When FePtPdNi5 (space group P4/mmm) is calculated with r2SCAN, the cell length a is 3.696 angstrom, the unit-cell parameter c is 7.001 angstrom, the crystallographic density D_x is 11.30 g cm⁻³ and the avg. NN distance r_NN is 2.499 angstrom.